DFT results

formula, case, theory, result
Ag1 Ti2, "film with its surfaces parallel to the (001) planes, ~12 Å thick", GGA-PBE, work function 4.03 eV
cubic SnTe, -, GGA-PBE, calculated gap between filled and empty levels 0.063 eV